Calculated properties

Q: What does r2SCAN meta-GGA give for Mg diffusion along the coincidence interface of Rh(111) with Al-terminated α-Al2O3(0001) (surface cell ratio 3:1, misorientation 30°, ε1 = -2.2% and ε2 = -2.2% in Al2O3) (remark: this method missed its lab check; an idealized interface; the cell's two interfaces act on each other across the thin layer)?
A: The segregation energy from its most stable site in bulk Rh (negative if bound) is -0.48 eV.

Q: What does rev-vdW-DF2 give for the reaction Mo((CH3)3CN)2(CH3NCH2)(N(CH3)2)* → Mo((CH3)3CN)2(N(CH3)2)* + CH3NCH2* on Mo/Si-terminated tetragonal MoSi2(110) (remark: this method missed its lab check; the barrier may be too low, as DFT didn't follow the whole path)?
A: The activation barrier from the adsorbed reactant is 0.41 eV.

Task: estimate the r²SCAN+rVV10 result for the band of the O-H stretch of weakly hydrogen-bonded OH bonded to In and Si (one mode per cell) at the reacting site after the step O-SiMe3* + InMe3 → O-InMe2* + SiMe4 (earlier: SiMe3(NMe2) binds at O-H and loses NMe2 as HNMe2) on alpha-cristobalite SiO2 (101) surface carrying 4.9 × 10¹⁴ single silanols/cm² (1.6 nm² supercell) (remark: such values missed their lab check in r2SCAN+rVV10; the product may have lower forms; rough for a hydrogen-bonded group).
Answer: anharmonic wavenumber (Morse estimate) 3399 cm-1

Q: What does ωB97M-V//ωB97X-D3(BJ) give for the gas-phase protolysis WHCp2Cl + HCl → WCp2Cl2 + H2 (remark: this method missed its lab check on transition metals' reaction enthalpies)?
A: The reaction enthalpy at 298 K is -41.8 kJ/mol, the Gibbs energy of reaction at 100 °C and 1 bar is -29.1 kJ/mol, the Gibbs energy of reaction at 200 °C and 1 bar is -26.0 kJ/mol, the Gibbs energy of reaction at 300 °C and 1 bar is -23.1 kJ/mol and the Gibbs energy of reaction at 400 °C and 1 bar is -20.3 kJ/mol.